First-principles data

SnSi4 (Cm), +1% biaxial strain in the (010) plane, other dimensions held; WC; calculated direct band gap: 0.444 eV
BaNiS$_{2}$ (P4/nmm, no. 129), +1% [001] uniaxial strain; WC; density of states N(E) averaged over approximately E$_{F}$ ± 0.2 eV: 0.483 states/eV per atom; strain energy E$_{s}$: 0.848 meV/atom; applied uniaxial stress (σ > 0 for tension): 1.208 GPa
GaAl$_{2}$P$_{3}$ (I$\bar{4}$m2, no. 119), same cell size and shape as GaAl$_{2}$As$_{3}$; GGA-PBEsol; conduction-band effective mass: 0.14 m_e
RhCo$_{2}$Ni (P4/mmm, no. 123); WC (remark: doubtful: it includes the strain energy of another functional's geometry); formation energy from the elements: 0.07 eV/atom